Simulation summary

[DFT (r2SCAN)] ScCoAsH [P4/nmm]: total magnetic moment per atom = 0.17 μB per atom
[r2SCAN+U] Ni2MnSnO6 [R3]: total magnetic moment per atom = 0.30 μB per atom